Calculated properties

SevenNet-0 (machine-learned potential) gives Cs$_2$In$_3$I$_2$Br$_3$ in C2/m, #12 (remark: doubtful: it relaxed to a cell whose proportions differ from the given one's by over 8%) a formation energy per atom of -1.15 eV per atom.
r2SCAN meta-GGA predicts that TaC in P6$_3$/mmc, #194 has a formation energy per atom of -0.58 eV per atom. Experiment gives TaC (Fm-3m) a formation enthalpy of -34.3 kcal/mol (298 K).